First-principles data

Compound; System; Theory; Remark; ZPL energy for hole capture by the -2 charge state [eV]; dFC (hole capture, initial charge state -2) [eV]; Spectral width of the emission at T = 300 K (h⁺ capture, initial q = -2) [eV]
2H-tungsten disulfide; Cu_W defect; r²SCAN+rVV10 with HSE06 band edges; "a lower state may be missing; this method missed its lab check on levels"; 1.19; 0.04; 0.11